Compound & System & Theory & Remark & Result \\
\hline
the aqueous cleavage of the Si-O bond of Si(OPO(OH)2)(OSiH3)2-OSiH3 (a cluster model of SiO2) by H3PO4 & 3 further explicit waters, etchant at 1 mol/L, associative path & ωB97M-V/C-PCM//B3LYP-D4 & this method missed its lab check & Gibbs energy barrier at 25 °C (largest rise from the reactants or any minimum reached first) 46.6 kJ/mol; log10 of the Eyring rate per bond in s⁻¹ (25 °C, 1 mol/L of etchant) 4.6 \\
Ge–Si bond oxidation in Ge(SiH$_{3}$)$_{2}$(OH)-SiH$_{3}$ (SiGe model cluster) by aqueous ClO⁻ & 3 extra explicit H2O, [etchant] = 1 M, one-step oxidation, not the lowest path found & ωB97M-V/SMD//B3LYP-D4 & this method missed its lab check; only the oxidant's O transfer was searched, and its Cl transfer may be much faster; ωB97M-V's barriers for Ge and SiGe are far above those from measured etch rates & Gibbs energy barrier at 25 °C (largest rise from the reactants or any minimum reached first) 39.2 kJ/mol \\